Calculated properties

pyrrole adsorbed on dried amorphous SiO2, with strained, exposed Si and 1.4 free OH per nm², coverage 0.69 per nm², intact by r2SCAN+rVV10 (remark: one small patch, and a learned potential made the glass; the surface is metastable, as it has a lower form) -> min. d(C–Si), adsorbate C to surface Si 2.05 Å, largest Δd(C-C) on adsorption 0.063 Å, largest Δr(C–N) upon adsorption 0.058 Å, largest Δr(C–H) upon adsorption 0.013 Å
bixbyite In2O3, K-on-In substitution (K_In), S6-symmetric In site, charge -2, no free-carrier scattering by HSE06 (partly with r2SCAN force constants) + T-matrix and Boltzmann transport (remark: the same calculation in r2SCAN missed its lab check on dopants that give free carriers; the defect's scattering is probably a little low) -> lattice thermal conductivity (LTC) with 1 × 10^17 defects/cm^3 at T = 300 K 12.8 W m-1 K-1, kL (300 K, defect conc. 1e18 cm⁻³) 12.7 W m-1 K-1, κ_lat(300 K) at a defect concentration of 1×10¹⁹ cm⁻³ 12.6 W m-1 K-1, κL at 300 K with 1 × 10²⁰ defects/cm³ 11.4 W m-1 K-1, phonon thermal conductivity at 300 K and a defect density of 1 × 10²¹ cm⁻³ 7.60 W m-1 K-1
amorphous mixed oxide of indium, gallium and zinc in the atomic proportions 3:2:1, O atom (neighbours Ga at 1.83 Å (which has 4 O), In at 2.09 Å (4 O), In at 2.12 Å (5 O); 2.57 Å from the defect) at an O vacancy holding one H (charge 0; as H on metal; the missing O was bonded to 3 In; nearest metals In at 2.0 Å, In at 2.3 Å, In at 2.5 Å, In at 3.0 Å and In at 3.5 Å) by r²SCAN (remark: a learned potential made the glass; it may ionize in a larger cell; this form is never the stable one in HSE06) -> atomic s spin population ρs in the PAW sphere 0.005 electrons, spin-up minus spin-down p occupancy of the atom's PAW sphere 0.032 electrons
aqueous equilibrium [SiO2(OH)2]²⁻ + C2H5NO2 + H2O ⇌ [Si(C2H4NO2)(OH)5]²⁻, ligand, in any protonation state: glycinate by ωB97M-V/SMD//B3LYP-D4 with 12 explicit outer waters (remark: not checked against measurements, and ωB97M-V/SMD's mean absolute error on binding constants is 1.8 log units) -> logarithmic equilibrium constant log K at 25 °C -7.6, ΔG°_rxn(25 °C) 43.3 kJ mol⁻¹
Mg1 O1, As-on-Mg substitution (As_Mg), charge +1, no free-carrier scattering, 1e20 defects/cm³ by PBEsol (partly with r2SCAN force constants) + T-matrix and Boltzmann transport (remark: the same calculation in r2SCAN missed its lab check on dopants that give free carriers; the defect's scattering is probably a little low) -> phonon thermal conductivity at 300 K with mean free paths limited to 20 nm by boundary scattering 17.0 W m-1 K-1, phonon thermal conductivity at 300 K with mean free paths limited to 100 nm by boundary scattering 26.3 W m-1 K-1, phonon thermal conductivity at 300 K with mean free paths limited to 1000 nm by boundary scattering 34.8 W m-1 K-1
unimolecular gas-phase decomposition of AlCl3(NH3) to AlCl3 + NH3 by r2SCAN-D4//ωB97X-D3(BJ) (remark: not checked against measurements) -> bond cleavage energy at 0 K 1.59 eV
gaseous TaF(NH2), name: amidofluorotantalum by B2GP-PLYP-D3(BJ)//ωB97X-D3(BJ) (remark: a ground state's spin is unsure; spin-contaminated) -> quartet-state electronic energy with respect to the doublet state 0.06 eV
amorphous Si3N4 with 4.3 NH2 and 4.3 NH per nm², reaction N-H* + MoCl5 → N-MoCl4* + HCl at a full inhibitor layer of trichloro(propyl)silane (bound by Si(nPr)Cl3 + H* → SiC3H7Cl2* + HCl; 2.6 per nm²), less one molecule per cell,, 1.16 nm² cell, gas at 10 Pa by transition-state theory on rev-vdW-DF2//r2SCAN+rVV10 (remark: not checked against measurements; from a constrained structure, not a true saddle; its edge-sharing tetrahedra may be unusually reactive; one patch of a glass that a learned potential made; the slab has a lower form; with estimated vibrations) -> Arrhenius activation energy at 400 °C, relative to the adsorbed state 1.18 eV, log10 of the rate constant from the adsorbed state in s⁻¹ at 400 °C 4.4, base-10 logarithm of the reactive sticking coefficient, 400 °C -11.0
bare C54-TiSi2(001), surface Ti atom (bonded to 7 Si, and to N of the adsorbate; 0.2 Å above the adsorbate-free surface's top heavy atom) beside intact adsorbed SiMe3(NMe2), coverage 0.64 per nm² by PBEsol ΔSCF on r2SCAN+rVV10 geometries (remark: its lab check passed, but had no case like this; the thin slab distorts; the surface is metastable, as it has a lower form; a bond of the surface opens) -> Ti 2p3/2 core-level shift with respect to the substrate line 0.73 eV
amorphous mixed oxide of indium, gallium and zinc in the atomic proportions 4:2:3, O atom (bonded to 1 In, 1 Ga and 2 Zn; 3.56 Å from the defect) at interstitial H (charge -1; as a hydroxyl; nearest metals Ga at 2.4 Å, Zn at 2.6 Å, Zn at 2.8 Å, In at 2.9 Å and Ga at 3.0 Å) by r²SCAN (remark: not checked against measurements; a learned potential made the glass; metals trap two of the electrons, and in HSE06 such forms are almost never as stable as charge +1; without the cell's charged background, about 0.2 eV higher per unit of positive charge; with the core hole its sign may differ) -> initial-state O 1s core-level shift (CLS) from the mean O binding energy in the defect-free film 0.07 eV, initial-state contribution to the O 1s binding energy shift, referenced to the same atom with no defect present -0.39 eV
reaction WCl5(g) + 2 SiCl4(g) + 13/2 H2(g) → WSi2(s) + 13 HCl(g) by rev-vdW-DF2 (remark: this method missed its lab check, putting depositions too far uphill) -> ZPE-uncorrected reaction energy (electronic energies only) 5.66 eV, Gibbs reaction energy at 200 °C, all gases at 1 bar each 3.12 eV, Gibbs reaction energy at 300 °C, all gases at 1 bar each 2.58 eV, Gibbs reaction energy at 400 °C, all gases at 1 bar each 2.05 eV
polar Pca2₁ HfO2 containing La on 6.25% of cation sites together with compensating O-site vacancies on 1.56% of O sites, (111) film at -1% biaxial strain, one quasi-random Hf30La2O63 cell by r2SCAN+rVV10 -> average transverse effective charge Z*T of La 4.31 e, average transverse effective charge Z*T of Hf 5.18 e, average transverse effective charge Z*T of O -2.60 e